Computed values

Formula, Space group, Theory, Calculated E_g [eV]
LiSc2TaN4, Fmm2, DFT-HSE06, 1.4